First-principles data

Compound & Symmetry & Case & Theory & Remark & ⁹¹Zr isotropic hyperfine coupling constant [MHz] \\
\hline
monoclinic ZrO2 & P21/c & N on O's site next to Ta on Zr's site, charge -1, spin 1/2, on the O site with 4 Zr at a mean 2.21 Å, about C1 symmetry, nucleus: Zr with 6 O at 2.08 to 2.29 Å and 1 N at 2.12 Å, 3.93 Å from the atom with the most spin & HSE06 & hardly checked against measurements for such a metal; the isotropic part is numerically unsure by about 3 MHz; the isotropic part lacks core polarization & -3.31 \\